ScPS2 (space group C2/c, monoclinic); OFR2; density of states within about 0.2 eV of the Fermi level: 0.413 states/eV per atom
Ca-Li-Au-Al compound CaLiAuAl (space group Cmc21, orthorhombic); optB88-vdW; density of states within about 0.2 eV of the Fermi level: 0.462 states/eV per atom
YRh3Sn2 (space group P6mm); DFT (PBEsol); density of states within about 0.2 eV of the Fermi level: 0.264 states/eV per atom; shear modulus (Hill average): 71.76 GPa; Young's modulus (Hill average): 183.0 GPa; elastic constant C11: 232.6 GPa; elastic constant C12: 78.99 GPa; elastic constant C13: 84.07 GPa
TiSnS2Te2 (space group P3m1); r2SCAN meta-GGA; density of states within about 0.2 eV of the Fermi level: 0.227 states/eV per atom
Ca2Sn2SbP (space group P4mm); optB88-vdW; density of states within about 0.2 eV of the Fermi level: 0.250 states/eV per atom
Co-Pd-Ni-In compound CoPdNi2In (space group P3m1, trigonal); SCAN; density of states within about 0.2 eV of the Fermi level: 0.714 states/eV per atom; spin polarisation near the Fermi level: -51.26 %; largest spin moment on one atom: 2.043 μB
ZrPt2Cu (space group I4/mmm), on the lattice of TiPt2Cu; rSCAN; density of states within about 0.2 eV of the Fermi level: 0.337 states/eV per atom; mean Fermi velocity: 6.160 10⁵ m/s
VMnCd (space group I4mm); optB88-vdW; density of states within about 0.2 eV of the Fermi level: 0.465 states/eV per atom; mean Fermi velocity: 1.815 10⁵ m/s